Computed values

transition-state theory on rev-vdW-DF2//r2SCAN+rVV10 (no better than guessing on published processes) predicts that the initial uptake of tetraisopropoxohafnium after the inhibitor acetylacetone (enol) (100 Pa; a full layer wherever it stays) on bare W(110) versus amorphous SiO2 with 4.1 OH per nm² (precursor at 10 Pa) (remark: this method missed its lab check on sticking probabilities; first steps on ideal surfaces, not a film's selectivity; one patch of a glass that a learned potential made; the slab has a lower form; this approach missed its lab check on selectivity; uptake on W(110) may be too high) has a log10 of the uptake rate on W(110) over that on SiO2 (150 °C) of -26.9, a log10 of the uptake rate on W(110) over that on SiO2 (250 °C) of -23.8 and a log10 of the uptake rate on W(110) over that on SiO2 (350 °C) of -21.4.